Simulation summary

1. SiO2(101) surface in the α-cristobalite phase with a silanol number of 4.9 OH/nm² (single silanols), etch step (*O)3Si(OCH3) + H2O(g) → (*O)3Si(OH) + CH3OH(g) (H2O replacing OCH3), 1.63 nm² cell: r2SCAN+rVV10 (remark: this method missed its lab check on barriers) reaction barrier measured from the adsorbed initial state 1.58 eV, transition-state energy relative to the separated reactants 0.85 eV, E(TS) − E(adsorbed products) 1.40 eV
2. Si(100)(2×1)-F, one F atop each dimer atom, etch step (*Ge)2(*SiF)SiF → the surface without it + SiF2(g) (SiF2 leaving, with its neighbour's F; Ge in place of two of the site's Si neighbours), 1.18 nm² cell: HSE06-D3(BJ)//r2SCAN+rVV10 (remark: r2SCAN+rVV10 missed its lab check on barriers; for the first to leave a perfect terrace; the products lie above the transition state; the saddle covers only part of the step) activation energy barrier 4.00 eV, effective activation energy Ea,eff (largest uphill climb from any state to a later one, desorption included) 4.61 eV
3. β-Si3N4(0001) surface with 6.0 NH2/nm² and 6.0 NH/nm², reaction N-H* + Hf(MeCp)2Me(OMe) → N-Hf(MeCp)2(OMe)* + CH4 (first ligand exchange), 1.50 nm² cell: r2SCAN+rVV10 (remark: this method missed its lab check on barriers) activation energy with respect to the adsorbed reactant 1.56 eV, transition-state energy relative to the separated reactants 0.79 eV, reverse activation barrier measured from the adsorbed final state 2.13 eV, maximum uphill energy along the full pathway through desorption, from any state to any later one 1.56 eV
4. amorphous TiO2 with 4.1 OH/nm², reaction O-H* + HfCpCl3 → O-HfCl3* + CpH (HfCpCl3 = trichloro(cyclopentadienyl)hafnium), 1.46 nm² cell: r2SCAN+rVV10 (remark: this method missed its lab check on barriers; one patch of a glass that a learned potential made) energy barrier with respect to the adsorbed state 1.17 eV, transition-state energy relative to the separated reactants -0.65 eV
5. fluorinated β-Ga2O3(010) with 11.6×10¹⁴ F/cm², ligand transfer F* + GaCl3 → Cl* + GaFCl2, which hands Cl to a top Ga atom (originally bonded to 3 F and 2 O), 1.37 nm² cell: r2SCAN+rVV10 (remark: this method missed its lab check on barriers; a higher saddle may lie on the way; a lower path may exist; the surface is metastable, as it has a lower form) reaction barrier with respect to the adsorbed reactant 0.76 eV, transition-state energy relative to the separated reactants -1.24 eV, reverse reaction barrier with the products still adsorbed 0.30 eV
6. (100) facet of LiF, ligand transfer F* + Al(CH3)3 → CH3* + AlF(CH3)2, which hands CH3 to a top Li atom (originally bonded to 5 F), 1.18 nm² cell: rev-vdW-DF2//r2SCAN+rVV10 (remark: r2SCAN+rVV10 missed its lab check on barriers; a lower path may exist; no saddle was found; the ligand ends on another atom) reaction barrier with respect to the adsorbed reactant 2.44 eV
7. Rh(111) with a terrace F density of 1.0 per nm², etch step *RhF + *F → RhF2(g) (the Rh is an adatom, and takes F from the terrace), 0.99 nm² cell: r2SCAN+rVV10 (remark: not checked against measurements; a higher saddle may lie on the way; r2SCAN+rVV10's magnetism here may be an artefact) activation energy barrier 0.20 eV, reverse reaction barrier with the products still adsorbed 0.57 eV
8. Si0.5Ge0.5(100), with OH on each dimer's Si and H on its Ge, on alternate sides of the row, reaction aniline → NHPh* + H* (by N-H scission, opening one of the surface's Si-Ge bonds), 1.22 nm² cell: r2SCAN+rVV10 (remark: this method missed its lab check on barriers; a higher saddle may lie on the way; one random arrangement of the alloy) energy barrier with respect to the adsorbed state 0.95 eV, transition-state energy relative to the separated reactants 0.19 eV